Calculated properties

When monoclinic FePd<sub>6</sub>Au<sub>2</sub> in C2/m is calculated with DFT-r2SCAN, the plasma frequency is 4.27 eV, the v<sub>F</sub>,rms is 4.41 ×10⁵ m/s, the interconnect figure of merit ρλ is 15.5 ×10⁻¹⁶ Ω m², the smallest principal plasma frequency is 3.97 eV, the ω<sub>p</sub>,max is 4.69 eV and the resistivity scaling figure of merit ρλ for the best axis is 14.4 ×10⁻¹⁶ Ω m².
When tetragonal Pd<sub>6</sub>GaSn in P4/mmm is calculated with DFT-r2SCAN, the plasma frequency is 4.13 eV, the v<sub>F</sub>,rms is 3.74 ×10⁵ m/s, the interconnect figure of merit ρλ is 12.3 ×10⁻¹⁶ Ω m², the smallest principal plasma frequency is 4.07 eV, the ω<sub>p</sub>,max is 4.24 eV and the resistivity scaling figure of merit ρλ for the best axis is 11.4 ×10⁻¹⁶ Ω m².
We ran DFT-r2SCAN on rhombohedral Sc<sub>8</sub>CTe<sub>3</sub>Se<sub>3</sub> in R-3m and found that its plasma frequency is 2.28 eV, its v<sub>F</sub>,rms is 2.97 ×10⁵ m/s, its interconnect figure of merit ρλ is 29.5 ×10⁻¹⁶ Ω m², its smallest principal plasma frequency is 1.72 eV, its ω<sub>p</sub>,max is 2.51 eV and its resistivity scaling figure of merit ρλ for the best axis is 24.8 ×10⁻¹⁶ Ω m².
When hexagonal LaPtP in P6<sub>3</sub>/mmc is calculated with DFT-r2SCAN, the plasma frequency is 2.10 eV, the v<sub>F</sub>,rms is 3.66 ×10⁵ m/s, the interconnect figure of merit ρλ is 45.5 ×10⁻¹⁶ Ω m², the smallest principal plasma frequency is 1.50 eV, the ω<sub>p</sub>,max is 2.34 eV and the resistivity scaling figure of merit ρλ for the best axis is 38.7 ×10⁻¹⁶ Ω m².
When Ba4SrB3N6 in Im-3m is calculated with DFT-r2SCAN, the plasma frequency is 1.77 eV, the v<sub>F</sub>,rms is 1.68 ×10⁵ m/s and the interconnect figure of merit ρλ is 32.5 ×10⁻¹⁶ Ω m².
We ran DFT-r2SCAN on La2YIr4Ge3 in P-4m2 and found that its plasma frequency is 3.19 eV, its v<sub>F</sub>,rms is 4.10 ×10⁵ m/s, its interconnect figure of merit ρλ is 20.5 ×10⁻¹⁶ Ω m², its smallest principal plasma frequency is 3.07 eV, its ω<sub>p</sub>,max is 3.25 eV and its resistivity scaling figure of merit ρλ for the best axis is 18.8 ×10⁻¹⁶ Ω m².
We ran DFT-r2SCAN on rhombohedral YMgPd<sub>4</sub>Zn<sub>2</sub> in R-3m and found that its plasma frequency is 5.81 eV, its v<sub>F</sub>,rms is 6.95 ×10⁵ m/s, its interconnect figure of merit ρλ is 10.7 ×10⁻¹⁶ Ω m², its smallest principal plasma frequency is 4.44 eV, its ω<sub>p</sub>,max is 6.39 eV and its resistivity scaling figure of merit ρλ for the best axis is 9.05 ×10⁻¹⁶ Ω m².
We ran DFT-r2SCAN on orthorhombic SrPdPtIn<sub>5</sub> in Imm2 and found that its plasma frequency is 4.64 eV, its v<sub>F</sub>,rms is 8.48 ×10⁵ m/s, its interconnect figure of merit ρλ is 20.4 ×10⁻¹⁶ Ω m², its smallest principal plasma frequency is 4.17 eV, its ω<sub>p</sub>,max is 5.13 eV and its resistivity scaling figure of merit ρλ for the best axis is 16.8 ×10⁻¹⁶ Ω m².
When U2Pt2Sn in P42/mnm is calculated with DFT-r2SCAN, the plasma frequency is 2.08 eV, the v<sub>F</sub>,rms is 2.27 ×10⁵ m/s, the interconnect figure of merit ρλ is 29.3 ×10⁻¹⁶ Ω m², the smallest principal plasma frequency is 2.05 eV, the ω<sub>p</sub>,max is 2.13 eV and the resistivity scaling figure of merit ρλ for the best axis is 26.2 ×10⁻¹⁶ Ω m².
We ran DFT-r2SCAN on monoclinic Mn<sub>3</sub>CoAs<sub>4</sub> in P2/m and found that its plasma frequency is 4.51 eV, its v<sub>F</sub>,rms is 6.19 ×10⁵ m/s, its interconnect figure of merit ρλ is 17.3 ×10⁻¹⁶ Ω m², its smallest principal plasma frequency is 4.26 eV, its ω<sub>p</sub>,max is 4.66 eV and its resistivity scaling figure of merit ρλ for the best axis is 16.3 ×10⁻¹⁶ Ω m².
We ran DFT-r2SCAN on monoclinic NiIrGe<sub>2</sub> in P2<sub>1</sub>/m and found that its plasma frequency is 3.74 eV, its v<sub>F</sub>,rms is 6.16 ×10⁵ m/s, its interconnect figure of merit ρλ is 23.2 ×10⁻¹⁶ Ω m², its smallest principal plasma frequency is 2.64 eV, its ω<sub>p</sub>,max is 4.94 eV and its resistivity scaling figure of merit ρλ for the best axis is 13.7 ×10⁻¹⁶ Ω m².
When tetragonal MgAgIn<sub>14</sub> in P4/mmm is calculated with DFT-r2SCAN, the plasma frequency is 7.40 eV, the v<sub>F</sub>,rms is 12.1 ×10⁵ m/s, the interconnect figure of merit ρλ is 11.5 ×10⁻¹⁶ Ω m², the smallest principal plasma frequency is 6.89 eV, the ω<sub>p</sub>,max is 7.65 eV and the resistivity scaling figure of merit ρλ for the best axis is 11.0 ×10⁻¹⁶ Ω m².